compound; case; theory; remark; result
Σ29 (520)[001] symmetric tilt grain boundary in fcc Rh; -; r2SCAN + Landauer transport; "this method missed its lab check; may not be converged"; "RA 0.474 fΩ m²; mean electron reflectance 52.8 %; Landauer conductance divided by cross-sectional area 1.114 ×10¹⁵ S/m²"
Σ75 (3 -4 0)/(2 -11 10) asymmetric GB (52.2°) of CsCl-type RhAl with Rh occupying Al sites; minimum-energy configuration among those tested, 6.01 antisite atoms/nm²; PBEsol + Landauer transport; "the same calculation in r2SCAN missed its lab check on pure metals' clean boundaries; a lower structure may exist"; "RA 4.39 fΩ m²; average reflection probability R for electrons incident from the (3 -4 0) grain 65.3 %; average reflection probability R for electrons incident from the (2 -11 10) grain 65.1 %; Landauer conductance divided by cross-sectional area 0.1487 ×10¹⁵ S/m²"
[010]-tilt symmetric (1 0 11) grain boundary in WSi2 (C11b structure); -; PBEsol + Landauer transport; "the same calculation in r2SCAN missed its lab check on pure metals' clean boundaries; sensitive to the cell, as the crystal has few channels"; "RA 8.82 fΩ m²; mean electron reflectance 58.4 %; Landauer conductance divided by cross-sectional area 0.06626 ×10¹⁵ S/m²"
the fcc Ir(111) / 12.1 N atoms per nm² / fcc Ir(111) junction; listed from the bottom up, close-packed rows parallel, the two leads aligned; LAK + Landauer transport; "the same calculation in r2SCAN missed its lab check on sharp joins of pure metals; an idealized interface"; "RA 1.15 fΩ m²; mean electron reflectance 68.2 %; Landauer conductance divided by cross-sectional area 0.5915 ×10¹⁵ S/m²"
asymmetric (1 0 1)/(4 3 -5) GB with 44° misorientation in Os2Al3-type Ru2Al3; -; r2SCAN + Landauer transport; this method missed its lab check on pure metals' clean boundaries; "RA 2.36 fΩ m²; average reflection probability R for electrons incident from the (1 0 1) grain 52.5 %; average reflection probability R for electrons incident from the (4 3 -5) grain 55.2 %; Landauer conductance divided by cross-sectional area 0.2286 ×10¹⁵ S/m²"
Ti-terminated rock-salt TiN(111) / C54 TiSi2(001) junction; layers listed bottom to top, 7:3 surface-cell match, strain up to 2.3%, close-packed rows of each crystal rotated 18° from those of the previous one, a < b < c setting; LAK + Landauer transport; "the same calculation in r2SCAN missed its lab check on sharp joins of pure metals; an idealized interface"; "RA 1.65 fΩ m²; average reflection probability for electrons incident from the lower TiN 74.4 %; average reflection probability of electrons arriving from the overlying TiSi2 38.4 %; Landauer conductance divided by cross-sectional area 0.3407 ×10¹⁵ S/m²"
junction of two (111)-oriented face-centered cubic iridium crystals separated by 2 atomic planes of (110)-oriented body-centered cubic molybdenum; stacking sequence from the bottom, 15:14:15 surface-cell match, coherency strain at most 1.4%, relative azimuthal rotation of close-packed rows between neighbours 11° then 11°, untwinned leads of identical orientation; PBEsol + spin-orbit coupling + Landauer transport; "the same calculation in r2SCAN missed its lab check on sharp joins of pure metals; an idealized interface; a layer is distorted or partly rebuilt; a lower structure may exist"; "RA 1.56 fΩ m²; mean electron reflectance 73.8 %; Landauer conductance divided by cross-sectional area 0.4718 ×10¹⁵ S/m²"
F-decorated interface (7 F/nm²) between two C40 VSi2(0001) crystals; lower layer first, close-packed rows parallel; LDA + Landauer transport; "the same calculation in r2SCAN missed its lab check on sharp joins of pure metals; an idealized interface; its magnetic state is unsure; a lower structure may exist"; "RA 4.44 fΩ m²; mean electron reflectance 66.1 %; Landauer conductance divided by cross-sectional area 0.1490 ×10¹⁵ S/m²"
Σ67 (972)[-111] symmetric tilt grain boundary in bcc Mo; -; r2SCAN + Landauer transport; "this method missed its lab check; may not be converged"; "RA 0.768 fΩ m²; mean electron reflectance 47.5 %; Landauer conductance divided by cross-sectional area 0.6185 ×10¹⁵ S/m²"
fcc Rh(111) / 1 atomic plane of rock-salt TiN(001) / fcc Rh(111) junction; layers given from bottom to top, coincidence supercell of 16:11:16 surface cells, strain ≤ 1.6%, close-packed directions rotated by 4° then 4° from one crystal to the next, leads in twin orientation; LAK + Landauer transport; "the same calculation in r2SCAN missed its lab check on sharp joins of pure metals; an idealized interface"; "RA 0.934 fΩ m²; mean electron reflectance 67.6 %; Landauer conductance divided by cross-sectional area 0.7240 ×10¹⁵ S/m²"
bcc V(110) / bcc Mo(110) junction; bottom-up layer order, up to 2.8% applied strain, close-packed rows parallel; LAK + Landauer transport; "the same calculation in r2SCAN missed its lab check; an idealized interface"; "RA 0.658 fΩ m²; mean reflection coefficient for electrons arriving from the bottom V layer 61.3 %; average electron reflection coefficient, incident from the top Mo 37.4 %; Landauer conductance divided by cross-sectional area 0.7494 ×10¹⁵ S/m²"
asymmetric 44.4° grain boundary (1 -11 5)/(-1 -1 1) (Σ21) in fluorite CoSi2; -; r2SCAN + Landauer transport; "this method missed its lab check on pure metals' clean boundaries; a form of nearly equal energy has another resistance"; "RA 3.34 fΩ m²; average reflection probability R for electrons incident from the (1 -11 5) grain 72.7 %; average reflection probability R for electrons incident from the (-1 -1 1) grain 73.5 %; Landauer conductance divided by cross-sectional area 0.2190 ×10¹⁵ S/m²"
(11-21) twin boundary in WC-type WC; -; LAK + Landauer transport; the same calculation in r2SCAN missed its lab check on pure metals' clean boundaries; "RA 5.41 fΩ m²; mean electron reflectance 53.0 %; Landauer conductance divided by cross-sectional area 0.09793 ×10¹⁵ S/m²"
the Σ83 (735)[11-2] symmetric tilt grain boundary in fcc Au; -; PBEsol + Landauer transport; the same calculation in r2SCAN missed its lab check; "RA 0.321 fΩ m²; mean electron reflectance 21.8 %; Landauer conductance divided by cross-sectional area 0.6797 ×10¹⁵ S/m²"
Σ9 (221)[1-10] symmetric tilt grain boundary in bcc Nb; -; LAK + Landauer transport; the same calculation in r2SCAN missed its lab check; "RA 0.567 fΩ m²; mean electron reflectance 51.1 %; Landauer conductance divided by cross-sectional area 0.9003 ×10¹⁵ S/m²"
Mo/MoO3/Mo via interface, bcc (110) on both sides, with ≈7 Å of melt-quenched MoO3; best of 3 small samples by total energy, bottom/middle/top order, close-packed rows ∥ close-packed rows; LDA + Landauer transport; "the same calculation in r2SCAN missed its lab check on sharp joins of pure metals; a learned potential made the glass; the film has reacted with the leads; its magnetic state is unsure"; "RA 4.38 fΩ m²; mean electron reflectance 84.1 %; Landauer conductance divided by cross-sectional area 0.1919 ×10¹⁵ S/m²"
Σ35 (513)[11-2] symmetric tilt grain boundary in L12 Al3Sc; -; r2SCAN + Landauer transport; this method missed its lab check on pure metals' clean boundaries; "RA 1.99 fΩ m²; mean electron reflectance 53.2 %; Landauer conductance divided by cross-sectional area 0.2674 ×10¹⁵ S/m²"
fcc Cu/fcc Ir (001) interface; written bottom/top, 10:9 surface unit cells matched, mismatch strain up to 1%, each crystal twisted by 18° from the previous one (close-packed rows); PBEsol + Landauer transport; "the same calculation in r2SCAN missed its lab check; an idealized interface"; "RA 0.841 fΩ m²; mean reflection coefficient for electrons arriving from the bottom Cu layer 40.9 %; average electron reflection coefficient, incident from the top Ir 68.8 %; Landauer conductance divided by cross-sectional area 0.6515 ×10¹⁵ S/m²"
Σ5 (310)[001] symmetric tilt grain boundary in fluorite NiSi2; -; r2SCAN + Landauer transport; "this method missed its lab check on pure metals' clean boundaries; may not be converged"; "RA 4.04 fΩ m²; mean electron reflectance 67.9 %; Landauer conductance divided by cross-sectional area 0.1682 ×10¹⁵ S/m²"
metal-to-metal interface of fcc Cu(111) with an interfacial O dose of 3 × 10¹⁴ at/cm²; bottom to top, close-packed rows parallel, leads twinned; LAK + Landauer transport; "the same calculation in r2SCAN missed its lab check on sharp joins of pure metals; an idealized interface"; "RA 0.352 fΩ m²; mean electron reflectance 28.2 %; Landauer conductance divided by cross-sectional area 0.8021 ×10¹⁵ S/m²"
asymmetric 48.9° grain boundary (1 -4 0)/(-10 -2 7) (Σ51) in CsCl-type IrAl; -; PBEsol + Landauer transport; "the same calculation in r2SCAN missed its lab check on pure metals' clean boundaries; may not be converged"; "RA 8.01 fΩ m²; average reflection probability R for electrons incident from the (1 -4 0) grain 73.1 %; average reflection probability R for electrons incident from the (-10 -2 7) grain 72.3 %; Landauer conductance divided by cross-sectional area 0.09066 ×10¹⁵ S/m²"
(110) bcc Mo/(0001) C40 TaSi2 stack; written bottom/top, 11:4 surface unit cells matched, mismatch strain up to 2.2%, each crystal twisted by 11° from the previous one (close-packed rows); r2SCAN + Landauer transport; "this method missed its lab check on sharp joins of pure metals; an idealized interface"; "RA 2.38 fΩ m²; mean reflection coefficient for electrons arriving from the bottom Mo layer 79.6 %; average reflection probability of electrons arriving from the overlying TaSi2 31.9 %; Landauer conductance divided by cross-sectional area 0.2347 ×10¹⁵ S/m²"
the bcc Mo(110) / about 10 Å of melt-quenched Ti3SiN4 / bcc Mo(110) junction; mean of 3 small samples, listed from the bottom up, close-packed rows parallel; r2SCAN + Landauer transport; "this method missed its lab check on sharp joins of pure metals; a learned potential made the glass"; RA 5.42 fΩ m²
(11-21)[1-100] symmetric tilt GB in hcp Os; -; r2SCAN + Landauer transport; this method missed its lab check; "RA 0.559 fΩ m²; mean electron reflectance 41.5 %; Landauer conductance divided by cross-sectional area 0.7417 ×10¹⁵ S/m²"
the bcc Mo(110) / about 10 Å of melt-quenched W2B / bcc Mo(110) junction; the lowest in energy of 3 small samples, listed from the bottom up, close-packed rows parallel; LAK + Landauer transport; "the same calculation in r2SCAN missed its lab check on sharp joins of pure metals; a learned potential made the glass"; "RA 2.48 fΩ m²; mean electron reflectance 73.5 %; Landauer conductance divided by cross-sectional area 0.2960 ×10¹⁵ S/m²"
hcp Ru(0001) / 7 atomic planes of N-terminated rock-salt TiN(111) / bcc Mo(110) junction; stack listed bottom to top, 15:12:14 surface unit cells, maximum strain 3.8%, twist between close-packed rows of successive crystals 19° then 0°; PBEsol + Landauer transport; "the same calculation in r2SCAN missed its lab check on sharp joins of pure metals; an idealized interface"; "RA 2.47 fΩ m²; mean reflection coefficient for electrons arriving from the bottom Ru layer 81.1 %; average electron reflection coefficient, incident from the top Mo 74.6 %; Landauer conductance divided by cross-sectional area 0.3149 ×10¹⁵ S/m²"
hcp Ru(0001) / Zr-terminated CrB-type ZrSi(010) junction; written bottom/top, 15:7 surface unit cells matched, mismatch strain up to 2.1%, each crystal twisted by 5° from the previous one (close-packed rows); PBEsol + Landauer transport; "the same calculation in r2SCAN missed its lab check on sharp joins of pure metals; an idealized interface"; "RA 3.29 fΩ m²; mean reflection coefficient for electrons arriving from the bottom Ru layer 88.1 %; average reflection probability of electrons arriving from the overlying ZrSi 41.6 %; Landauer conductance divided by cross-sectional area 0.1971 ×10¹⁵ S/m²"
hcp Ru(0001)/fcc Al(111) interface; bottom-up layer order, up to 2.2% applied strain, close-packed rows parallel; PBEsol + Landauer transport; "the same calculation in r2SCAN missed its lab check; an idealized interface"; "RA 1.12 fΩ m²; mean reflection coefficient for electrons arriving from the bottom Ru layer 65.4 %; average electron reflection coefficient, incident from the top Al 62.4 %; Landauer conductance divided by cross-sectional area 0.5721 ×10¹⁵ S/m²"
asymmetric 48.2° grain boundary (5 -7 1)/(-1 -1 1) (Σ15) in L12 Al3Li; -; PBEsol + Landauer transport; "the same calculation in r2SCAN missed its lab check on pure metals' clean boundaries; a form of nearly equal energy has another resistance"; "RA 0.688 fΩ m²; average reflection probability R for electrons incident from the (5 -7 1) grain 40.2 %; average reflection probability R for electrons incident from the (-1 -1 1) grain 38.0 %; Landauer conductance divided by cross-sectional area 0.5687 ×10¹⁵ S/m²"
Σ57 (227)[1-10] symmetric tilt grain boundary in CsCl-type NiAl; -; LAK + Landauer transport; the same calculation in r2SCAN missed its lab check on pure metals' clean boundaries; "RA 0.550 fΩ m²; mean electron reflectance 35.7 %; Landauer conductance divided by cross-sectional area 0.6486 ×10¹⁵ S/m²"
θ-CuAl2/N/θ-CuAl2 stack ((110) leads, Al-terminated bottom lead, Al2-terminated top lead, 3.3 N atoms/nm²); lower layer first, close-packed rows parallel; r2SCAN + Landauer transport; "this method missed its lab check on sharp joins of pure metals; an idealized interface"; "RA 0.863 fΩ m²; mean electron reflectance 43.6 %; Landauer conductance divided by cross-sectional area 0.5050 ×10¹⁵ S/m²"
Σ59 (553)[1-10] symmetric tilt grain boundary in rock-salt ZrN; -; LAK + Landauer transport; the same calculation in r2SCAN missed its lab check on pure metals' clean boundaries; "RA 1.94 fΩ m²; mean electron reflectance 69.1 %; Landauer conductance divided by cross-sectional area 0.3569 ×10¹⁵ S/m²"